Calculated properties

At the GGA-PBEsol level, Y₂Sc₂AlN₅ (space group #160) shows an E_form of -1.74 eV/atom.
According to PBE+D3(BJ), 2H-tin(IV) sulfide (under biaxial strain of -0.5% in the (0001) plane) has a calculated energy gap of 1.19 eV. Experiment gives unstrained SnS2 (hexagonal, P-3m1) a band gap of 2.3 eV.